First-principles data

Formula & Symmetry & Method & Result \\
\hline
Sr$_3$Pd$_6$As$_4$P$_2$ & Immm & r2SCAN & unscreened plasma energy of free electrons 3.86 eV; least unscreened plasma energy over polarisations 2.37 eV; lowest plasmon 13.67 eV; plasmonic quality −ε1/ε2 at 633 nm 0.01; sunlight absorbed by an opaque piece 49 %; daylight through a 10 nm film 42 % \\
ordered Hf$_{1.5}$Zr$_{0.5}$Al & Fmm2 & r2SCAN & unscreened plasma energy of free electrons 3.65 eV; least unscreened plasma energy over polarisations 3.04 eV; lowest plasmon 16.62 eV; sunlight absorbed by an opaque piece 45 %; daylight through a 10 nm film 24 %; width of hyperbolic range 0.00 eV \\